Calculated properties

r2SCAN meta-GGA predicts that lead metaborate (PbB2O4) (space group Cccm, no. 66) has a hole mass (harmonic mean over directions) of 1.616 m_e and a median energy of the optical transitions of 8.729 eV.